DFT results

| Compound | Space group | Method | avg. 1NN shell distance (Zr site) [angstrom] |
|---|---|---|---|
| ordered Hf₀.₅Zr₀.₅O₂ | Cm | DFT (PBEsol) | 2.081 |
| Zr₂SiC₃ | Cm | DFT (PBEsol) | 2.307 |
| Zr₃Si₅C₄Ge₄ | Pm | DFT (PBEsol) | 2.313 |
| ZrSi3C2Ge2 | Cm | DFT (PBEsol) | 2.423 |